Simulation summary

C1 N1 Sb2 Ti4 (P-3m1) by r²SCAN → cell parameter a 3.251 Å, c 12.86 Å, mass density 6.504 g/cm^3, mean NN distance 2.326 Å
As2 O8 Sr1 Zr1 (C2/m), at 8 GPa by r²SCAN → cell parameter a 7.712 Å, b-axis length 5.540 Å, c 7.368 Å, mass density 4.837 g/cm^3, mean NN distance 1.770 Å, shortest Zr nearest-neighbour distance 2.031 Å